Calculated properties

Formula & System & Theory & Remark & KE(defect B)/KE(mode) & Fraction of the mode's kinetic energy on an N atom 1.65 Å from the defect's B (larger fraction of 2 such atoms) & Fractional contribution to the kinetic energy of the mode from one nitrogen atom located 1.67 Å from the defect boron & Kinetic energy distribution (KED) fraction for the more weakly contributing of 2 N atoms located 1.65 Å from the defect B & Fractional contribution to the kinetic energy of the mode from one nitrogen atom located 1.59 Å from the defect boron & Tilt of the defect B atom's oscillation direction away from the c-axis [degrees] \\
\hline
gallium mononitride (GaN) & vacancy on the gallium sublattice complexed with boron incorporated on the gallium sublattice, charge 0, C1 symmetry, local vibrational mode: the 4th highest of 6, in a phonon gap & DFT (r2SCAN) & the ground state's spin is unsure & 0.23 & 0.19 & 0.15 & 0.12 & 0.12 & 45 \\